Computed values

We ran PBEsol ΔSCF on r²SCAN+rVV10 geometries on a surface O atom (bonded to H and Si, and to Hf of the adsorbate; donating an H bond to O; level with the adsorbate-free surface's top heavy atom) beside the adsorbed product of the step O-HfCl3* + H → O-HfCl2* + HCl (earlier: HfCl4 binds at O-H and loses Cl as HCl) on (101)-oriented α-cristobalite SiO₂ with a single-silanol surface concentration of 4.9 × 10¹⁴ cm⁻² (at a coverage of 0.61/nm²) (remark: its lab check passed, but had no case like this; the product may have lower forms) and found that its BE(O 1s) relative to E_vac of the surface prior to adsorption (single-line experimental calibration) is 539.29 eV and its O 1s BE shift from the substrate signal is 1.35 eV.

When a surface O atom (bonded to 2 Hf, and to P of the adsorbate; 0.1 Å above the adsorbate-free surface's top heavy atom) beside reacted PCl3 (split into Cl2P (on Hf and O) and Cl (on Hf)) on bare monoclinic HfO2(-111) (coverage 0.76 per nm²) is calculated with r²SCAN ΔSCF on r²SCAN+rVV10 geometries (remark: its lab check passed, but had no case like this; other products may be lower), the BE(O 1s) relative to E_vac of the surface prior to adsorption (single-line experimental calibration) is 537.57 eV, the O 1s BE shift from the substrate signal is 2.08 eV, the O 1s CLS in the initial-state approximation, relative to the substrate peak is 1.48 eV and the core-hole screening contribution to the O 1s BE shift relative to the substrate signal is 0.60 eV.